DFT results

- Sr7Pa4ZrF44 (P1): r2SCAN meta-GGA energy of formation -3.67 eV per atom